Task: estimate the DFT-r2SCAN result for MoCrNi2P4 (space group P-6m2, No. 187).
Answer: occupied Mo d-band center -3.50 eV

Q: What does DFT-r2SCAN give for MoP (space group Pnma, No. 62)?
A: The occupied Mo d-band center is -3.24 eV.